Computed values

Task: estimate the ωB97M-V//ωB97X-D3(BJ) result for the gas-phase dissociative ionization e⁻ + Te(vinyl) → Te + C2H3⁺ + 2 e⁻ (remark: not checked against measurements).
Answer: thermochemical threshold energy at 0 K 11.11 eV